Computed values

At the the mean of r2SCAN and BEEF-vdW level, O<sub>2</sub> on Os(0001) precovered with 1/4 ML O (remark: may be unconverged) shows a Φ before O<sub>2</sub> adsorption of 5.46 eV.